At the r2SCAN level, Ti2CuIn (I4/mmm) shows an average Bader volume of Ti of 14.2 Å3, an average Bader volume of Cu of 15.7 Å3 and an average Bader volume of In of 22.4 Å3. At the r2SCAN level, YMgPdIn (F-43m, #216) shows an average Bader volume of Y of 15.9 Å3, an average Bader volume of Mg of 6.8 Å3, an average Bader volume of Pd of 30.3 Å3 and an average Bader volume of In of 32.1 Å3. According to r2SCAN+rVV10, C14H10ClN3Pt (C2/c, #15) has an average Bader volume of Pt of 20.3 Å3, an average Bader volume of C of 10.4 Å3, an average Bader volume of N of 10.8 Å3, an average Bader volume of H of 6.6 Å3 and an average Bader volume of Cl of 33.3 Å3. According to r2SCAN, LaAl8 (I4/mmm, #139) has an average Bader volume of La of 22.6 Å3 and an average Bader volume of Al of 18.4 Å3.